compound  space group  functional  result
CuZn6Ga  P4/mmm  r2SCAN  Cu–Zn nearest-neighbor distance 2.66 angstrom; distance between nearest zinc atoms 2.66 angstrom; Zn–Ga nearest-neighbor distance 2.70 angstrom
HfZrSbAs  P-3m1  r2SCAN  Hf–As nearest-neighbor distance 2.67 angstrom; Zr–As nearest-neighbor distance 2.68 angstrom; Hf–Sb nearest-neighbor distance 2.93 angstrom